Simulation summary

Calculations on an ultrathin sheet of AlB3N4 with PBE+D3(BJ) yield an ionization energy of 5.58 eV.

With HSE06@PBE, we obtain for α-quartz SiO2(0001) surface (space group #152) (9.1 Å film) an ionization energy of 9.73 eV. In the lab, SiO2 (amorphous) shows an ionisation energy of 9.4 eV.

Calculations on Ge(001) surface (space group #96) (5.4 Å film, hydrogen-capped) with DFT-HSE06 yield an ionization energy of 5.65 eV.

With DFT-PBE, we obtain for AlInZnS4(11-20) surface (space group #160) (5.9 Å film) (remark: doubtful: the cells may differ in a second way, such as a distortion that only some of them made, so their differences needn't come from the stated change) an ionization energy of 5.89 eV.

With PBE+D3(BJ), we obtain for a sheet of Al2SeS (space group R3m) (2 layers) (remark: doubtful) an ionization energy of 5.73 eV.

Calculations on a sheet of W3S5Te (space group Cm) (2 layers) with PBE+D3(BJ) (remark: doubtful) yield an ionization energy of 4.38 eV.

With DFT-PBE, we obtain for the (110) surface of LiAgF2 (space group Pmn21) (8.5 Å film) an ionization energy of 6.47 eV.

Calculations on ordered AlP0.5As0.5(11-20) surface (space group #156) (7.9 Å film) with DFT-PBE yield an ionization energy of 5.66 eV.

Calculations on a sheet of WMoSe3Te (space group Pmc21) (2 layers) with HSE06@PBE (remark: doubtful) yield an ionization energy of 5.38 eV.

Calculations on an ultrathin sheet of MoSeTe (space group #186) (1 layer) with r²SCAN+rVV10 (remark: doubtful) yield an ionization energy of 5.72 eV.

Calculations on the (100) surface of SnSiO4 (space group P-421m) (6.8 Å film) with HSE06+D3(BJ)-ATM yield an ionization energy of 8.96 eV.

Calculations on the (110) surface of CsCl-type CsI (space group Pm-3m) (9.6 Å film) with DFT-PBEsol yield an ionization energy of 4.92 eV. When CsI (Pm-3m) is measured, the ionisation energy is 6.45 eV (photoelectric threshold).

Calculations on monoclinic CoAs2(010) surface (11.6 Å film) with DFT-PBEsol yield an ionization energy of 4.98 eV.

Calculations on zinc-blende BAs(110) surface (20.4 Å film) with r²SCAN+D3(BJ) yield an ionization energy of 5.26 eV.

With DFT (LDA), we obtain for corundum-type In2O3(0001) surface (7.4 Å film) an ionization energy of 7.08 eV. In experiments on In2O3 (Ia-3), the ionisation energy is 8.15 eV.

With PBE+D3(BJ), we obtain for an ultrathin sheet of AlOCl (space group #59) (1 layer) an ionization energy of 7.84 eV.

Calculations on MgPbSSe(11-20) surface (space group #160) (8.0 Å film) with rSCAN yield an ionization energy of 5.31 eV.

Calculations on MgO(001) surface (space group #225) (12.6 Å film) with PBE+D3 yield an ionization energy of 5.10 eV. In the lab, MgO (Fm-3m) shows an ionisation energy of 6.7 eV (MIES).

With DFT-PBE, we obtain for an ultrathin sheet of InS an ionization energy of 6.51 eV.

With PBE+D3, we obtain for MgGeN2(11-20) surface (space group #156) (9.6 Å film) an ionization energy of 4.60 eV.

With HSE06@PBE, we obtain for wurtzite SiC(10-10) surface (13.3 Å film, hydrogen-capped) an ionization energy of 5.54 eV.

With DFT (LDA), we obtain for PbMgSeTe(11-20) surface (space group #160) (4.3 Å film) an ionization energy of 5.39 eV.

Calculations on the (100) surface of SnPb2Ge3 (space group I-4m2) (4.5 Å film) with DFT (LDA) yield an ionization energy of 4.59 eV.

With PBE+D3(BJ), we obtain for an ultrathin sheet of InTe (space group #194) (1 layer) an ionization energy of 5.46 eV.